* MeCp* layer on Ir(111), 1.61 nm² of surface per periodic cell: rev-vdW-DF2 (remark: not checked against measurements; a forced packing, past saturation) ΔEf per adsorbate at 4.3 nm^-2 vs. CH4(g) and H2(g), mean 5.84 eV
* CHC on Al-terminated theta-CuAl2(001), 1.46 nm² of surface per periodic cell: r²SCAN+rVV10//rev-vdW-DF2 (remark: not checked against measurements; the surface itself rearranges; may be far too high, as forms that rebuild the surface were set aside) ΔEf per adsorbate at 8.2 nm^-2 vs. CH4(g) and H2(g), mean 3.83 eV, ΔEf per adsorbate at 9.6 nm^-2 vs. CH4(g) and H2(g), mean 3.92 eV